Crystal & Space group & System & Theory & Remark & Result \\
\hline
HZO (HfZrO$_4$) & Pc & Y–Mg defect pair ($\mathrm{Y_{Hf}}$–$\mathrm{Mg_{Hf}}$), polar orthorhombic, layer-by-layer Hf/Zr ordering on (001), defect charge -1 & r2SCAN & such values missed their lab check & initial-state O 1s binding-energy shift from the perfect crystal (one atom 1.6 Å from the defect's centre) 1.99 eV; initial-state O 1s binding-energy shift from the perfect crystal (one atom 2.0 Å from the defect's centre) -0.34 eV; initial-state O 1s binding-energy shift from the perfect crystal (one atom 2.3 Å from the defect's centre) -0.38 eV; initial-state O 1s binding-energy shift from the perfect crystal (one atom 2.5 Å from the defect's centre) -0.56 eV; initial-state O 1s binding-energy shift from the perfect crystal (one atom 2.6 Å from the defect's centre) -0.59 eV; initial-state O 1s binding-energy shift from the perfect crystal (one atom 2.7 Å from the defect's centre) -0.52 eV \\
CH$_3$OH on Rh(111) in the presence of preadsorbed Cp (1.9 × 10¹⁴ cm⁻²) & - & lateral cell area: 1.57 nm² & optB88-vdW//rev-vdW-DF2 & the same calculation in rev-vdW-DF2 missed its lab check on clean surfaces & adsorption energy (negative if bound) -0.62 eV \\